Simulation summary

α-cristobalite SiO2(101) slab bearing 4.9 single silanols (≡Si-OH) per square nanometer of surface, band of the Si-O stretch of OH bonded to Si (mixed with the bend of OH bonded to Si; the lower in wavenumber of 2 such; one mode per cell) at the reacting site before the step O-HfCl2(OH)* + H2O → O-HfCl(OH)2* + HCl (earlier: HfCl4 binds at O-H and loses Cl as HCl, then H2O replaces the grafted group's Cl with OH, releasing HCl), cell area 1.6 nm² / r2SCAN+rVV10 (remark: such values missed their lab check in r2SCAN+rVV10) / wave number (harmonic): 922 1/cm